When rhombohedral calcium gallium sulfide (R-3m, no. 166) is calculated with HSE, the calculated band gap is 1.75 eV. In the lab, CaGa2S4 (orthorhombic, Fddd) shows a band gap of 4.2 eV. When Na2Au3Ge (R-3m) is calculated with r²SCAN, the calculated band gap is 0.00 eV. When orthorhombic bismuth metasilicate (Cmc21, no. 36) is calculated with PBE0, the calculated band gap is 4.77 eV. We ran HSE on monoclinic Zn3In2Te6 (C2, no. 5) and found that its calculated band gap is 1.57 eV. We ran HSE on orthorhombic yttrium orthoscandate (Pnma, no. 62) and found that its calculated band gap is 6.34 eV. As measured, YScO3 (amorphous) has a band gap of 6.0 eV (film). When orthorhombic ZnSiAsP (I212121, no. 24) is calculated with HSE, the calculated band gap is 1.86 eV. When rhombohedral Sr6CdHf(BO3)6 (R-3, no. 148) is calculated with r²SCAN, the calculated band gap is 4.88 eV. We ran HSE on 1:2 ordered perovskite barium magnesium tantalum oxide and found that its calculated band gap is 4.88 eV.